{"compound": "amorphous InGaZnO4 generated with a cooling rate of 3 K/ps", "system": "O vacancy (charge +1; the missing O was bonded to 3 In and 1 Zn; nearest metals In at 2.1 Å, Zn at 2.2 Å, In at 2.6 Å, In at 3.1 Å and In at 3.3 Å)", "method": "LAK on r²SCAN geometries", "remark": "not checked against measurements; a learned potential made the glass; it may ionize in a larger cell; this form is never the stable one in HSE06", "rms width of the whole ESR spectrum from In, Ga and H hyperfine coupling [mT]": 280.5, "overall ESR hyperfine broadening from In, Ga and H nuclei (standard deviation σ, single dominant nucleus excluded) [mT]": 64.1, "spin PR (fraction of the ~170-atom supercell)": 0.099}